Calculated properties

[Pt(CH2N5)2(H2O)2]⁰(aq), square planar, singlet, ligand bound by 2 ring N; ligand, in any protonation state: 5-aminotetrazolate | ωB97M-V/SMD//B3LYP-D4 with no outer waters | ligand ring N–Pt Wiberg bond order: 0.51 | Pt–O(water) Wiberg bond order: 0.31